Calculated properties

At the r²SCAN level, an In atom (bonded to 6 O; 3.99 Å from the defect) at an O vacancy holding one H (charge +1; as H on metal; the missing O was bonded to 1 In, 1 Ga and 2 Zn; nearest metals Zn at 1.6 Å, In at 2.2 Å, Zn at 2.6 Å, Ga at 3.1 Å and In at 3.4 Å) in a-InGaZnO4 (cooling rate 270 K/ps) (remark: not checked against measurements; a learned potential made the glass; includes a lasting rearrangement of the glass; without the cell's charged background, about 0.2 eV higher per unit of positive charge; with the core hole its sign may differ) shows an In 1s binding energy shift without final-state effects, relative to the In average in the defect-free film of 0.00 eV and an initial-state In 1s core-level shift (CLS) from the same atom's binding energy in the pristine structure of -0.06 eV.
According to PBE0-D3(BJ)//ωB97X-D3(BJ), dissociative electron attachment to gas-phase WO3 yielding O⁻ and WO2 (remark: not checked against measurements) has a thermodynamic threshold energy at 0 K of 4.72 eV.
According to RPBE//rev-vdW-DF2, adsorbed NCCN on Ru(0001) (remark: the same calculation in rev-vdW-DF2 missed its lab check) has a ΔEf (vs. NH3(g), CH4(g), H2(g)) of 5.53 eV.
According to a collision-limit estimate on ωB97M(2)//PBE0-D3(BJ), the gas-phase reaction LaCp3(CO) → LaCp3 + CO (remark: not checked against measurements; at the collision or kT/h limit) has a log₁₀ of the upper-bound high-pressure-limit rate coefficient in s⁻¹ at 300 °C of 13.1.
At the r2SCAN+rVV10 level, an isolated Ir adatom on Cu(111) under 3% biaxial tensile strain (remark: functionals disagree on its spin) shows a nearest Cu neighbor distance at the minimum-energy binding site of 2.33 Å, an adsorption height at the most stable site, measured from the clean surface's topmost atom of 1.67 Å, a Bader charge at the most stable site of -0.44 e and an abs(μ_spin) on the adatom (Hirshfeld, lowest site) of 1.07 Bohr magnetons.
At the harmonic transition-state theory on rev-vdW-DF2 level, CCC* → C2* + C* on Co/Si-terminated CoSi(100) (remark: this method missed its lab check on barriers; the surface itself rearranges) shows a log10 of the reverse rate coefficient in s⁻¹ per surface site at 300 °C, for unit coverages of the reacting species of 7.9.
At the HSE06 on r2SCAN+rVV10 geometries level, polar orthorhombic (Pca21) ZrO2 with Ti on 6.25% of the cation sites ((001) film at -3% biaxial strain, one quasi-random Zr30Ti2O64 cell, uniform polarization reversal with the polar and spacer layers swapping roles) shows a calculated Eg (at the transition state) of 4.76 eV.
According to r2SCAN + Boltzmann transport with a constant mean free path, ZrIrSn [P-62c] (r2SCAN-relaxed structure) (remark: this method missed its lab check; so anisotropic that a polycrystal's value can lie far from the mean) has a single-band carrier concentration at 295 K from the absolute value of the mean RH of 0.493 ×10²² cm⁻³ and a Hall mobility per nanometre of carrier mean free path (T = 295 K) of 3.35 cm2/V·s.
According to r2SCAN+rVV10//PBE0-D3(BJ), the gas-phase reaction SiCl3OCH(CH3)2 → CH3CHCH2 + SiCl3OH (remark: not checked against measurements) has a ΔHr(T = 298 K) of 74.6 kJ mol⁻¹.
At the BEEF-vdW on rescaled rev-vdW-DF2 geometries level, inward diffusion of F at the Mo(110) surface (the most weakly bound atom of an adsorbed layer of 5.3 F atoms/nm² (3 per cell), with the others left on the surface, from its most stable site on the surface to that 2.15 to 4.3 Å deep) (remark: not checked against measurements; the saddle leads to a state with another adatom moved) shows an overall energy barrier without zero-point correction of 5.89 eV.
According to B3LYP-D4/C-PCM with 12 explicit outer waters, [IrCl(H2O)5]²⁺ in aqueous solution (geometry: octahedral, multiplicity: 1) has a mean bond length ⟨Ir–Cl⟩ of 2.360 Å, a mean Ir–O(aqua) distance of 2.075 Å, a number of hydrogen bonds donated to outer-sphere water molecules of 10 and a total number of HBs accepted from the outer solvating waters of 4.
According to ωB97M-V//r2SCAN+rVV10, the reaction O-WF5* + SiH4 → O-WHF4* + SiH3F (ligand swap with a co-reactant; following O-H* + WF6 → O-WF5* + HF; the grafted W is bonded to one O of the surface) on hydroxylated (101) surface of α-cristobalite SiO2, 4.9 OH nm⁻², all single silanols (A = 1.63 nm² per surface cell) (remark: not checked against measurements) has a precursor-state adsorption energy before reaction (negative = bound) of -0.29 eV, an overall reaction energy, from separated reactants to separated products of 0.26 eV, an energy of reaction from isolated reactants to isolated products, at the best site identified of 0.19 eV, a ΔE_rxn from the separated reactants to the adsorbed products, prior to desorption of 0.00 eV and an E_des of the gaseous product of 0.26 eV.
At the HSE06 level, B2 AgCd (r2SCAN-relaxed structure) (remark: the lattice has imaginary phonons at 295 K in one or more functionals) shows a mean Fermi velocity vF of 17.4 ×10⁵ m/s.
According to transition-state theory on optB88-vdW//r2SCAN+rVV10 (no better than guessing on published processes), the initial uptake of HfCl4 after the inhibitor aniline (100 Pa; a full layer wherever it stays) on Cu(100) (clean) vs. a-SiO2 (4.1 OH nm⁻²) (precursor partial pressure 10 Pa) (remark: r2SCAN+rVV10 missed its lab check on sticking probabilities; first steps on ideal surfaces, not a film's selectivity; one patch of a glass that a learned potential made; the limits are for a further step that takes 1 s or no time; the slab has a lower form; this approach missed its lab check on selectivity; uptake on Cu(100) may be too high) has a lower bound on log10(r_uptake on Cu(100) / r_uptake on SiO2) at 150 °C of -9.6, a lower bound on log10(r_uptake on Cu(100) / r_uptake on SiO2) at 250 °C of -7.8, a lower bound on log10(r_uptake on Cu(100) / r_uptake on SiO2) at 350 °C of -9.0, a log10(uptake rate on Cu(100) / uptake rate on SiO2) at 150 °C, upper limit of -6.8, a log10(uptake rate on Cu(100) / uptake rate on SiO2) at 250 °C, upper limit of 0.0 and a log10(uptake rate on Cu(100) / uptake rate on SiO2) at 350 °C, upper limit of 0.1.
According to B2GP-PLYP-D3(BJ)//ωB97X-D3(BJ), the gas-phase dissociative electron attachment e⁻ + InMe2(CH2Ph) → InMe2 + CH2Ph⁻ (remark: not checked against measurements) has a thermodynamic threshold energy at 0 K of 1.43 eV.
At the HSE06-D3(BJ)//r2SCAN+rVV10 with a CCSD(T) cluster correction level, the etch step (*Si)3Si(OH) + HF(g) → (*Si)2SiF(OH) + *SiH (HF breaking the Si-Si back bond) on Si(111), with one H on each top Si atom (1.15 nm² cell) (remark: not checked against measurements) shows an adsorption energy of the pre-reaction complex (negative if exothermic) of -0.39 eV and a product energy relative to the separated reactants of -0.46 eV.